First-principles data

Formula & Case & Theory & Drag-back force on the escaping fragment at 152.8 fs [eV/Å] & Drag-back force on the escaping fragment at 203.8 fs [eV/Å] & Drag-back force on the escaping fragment at 268.3 fs [eV/Å] \\
\hline
hydroxylated monoclinic HfO2(-111), with 2.3 terminal OH and 2.3 bridging OH per nm², then modified (OH replaced by Cl: 3.1 per nm²) & recoil ejection of HfCl2 from the surface, kick along the outward normal to the group HfCl2 as a whole with ligands that it shared with its neighbours, which has 5 Hf-O and 3 Cl-Hf bonds to the surface and whose Hf lies 1.83 Å below the highest atom, 1.31 nm² cell at 0 K, one trajectory after a recoil of 18.42 eV, the departing fragment being the kicked atoms with any ligands that hung on them, less any that have broken away & r2SCAN molecular dynamics & 2.65 & 1.45 & 0.18 \\